Compound, Case, Theory, Remark, "Removal energy (at the easiest site found, with any ligands taken from the surface) [eV]"
initially clean Si(100)-p(2×2) with buckled dimers after adsorption of 6.8 HCl molecules per nm², "removal of one surface atom as SiCl2(g), simulation cell with a 1.18 nm² cross-section parallel to the surface", RPBE//r2SCAN+rVV10, "not checked against measurements; a rebuilt layer, which a real surface needn't reach; an upper bound", 1.04